Sn$_3$TiO$_8$ (Immm), -1% (001) biaxial strain | rigid-ion Morse (force field) | strain energy 3.941 meV atom⁻¹ | average in-plane stress (tensile positive) -5.588 GPa
CoFe$_4$Si$_2$ (R-3m) | MACE-MPA-0 (machine-learned potential) (remark: without LO-TO splitting) | highest Γ-point phonon frequency 290 cm-1
AgGaTe2 (I-42d), +1% uniaxial strain along [110], other dimensions held | CHGNet 0.3.0 (machine-learned potential) (remark: doubtful: it relaxed to a cell whose proportions differ from the given one's by over 8%) | strain energy 0.481 meV atom⁻¹ | uniaxial stress (tension positive) 0.500 GPa
MnB (manganese monoboride) (I4$_1$/amd) | DFT (r2SCAN) | single-crystal elastic constant C13 122.3 GPa | single-crystal elastic constant C33 532.7 GPa | single-crystal elastic constant C44 205.8 GPa | maximum site-projected spin moment 2.326 μB | Poisson's ratio ν$_H$ in the Hill approximation 0.184 | polycrystalline longitudinal sound velocity 8.900 km s⁻¹
RhLiNa$_2$H$_6$ (P-3m1) | DFT-PBEsol | computed minimum direct band gap 2.982 eV
Co$_3$V (P6$_3$/mmc), +3% (0001) biaxial strain | hybrid DFT (HSE06) | DOS within ~0.4 eV of E$_F$ 0.363 states/eV per atom
Sb2SeS2, sheet | HSE06@PBE | ionization potential (IP) 5.58 eV
RhCr$_2$Ta$_3$ (P4/mmm) | DFT-PBEsol | cell volume per atom 14.8 A^3/atom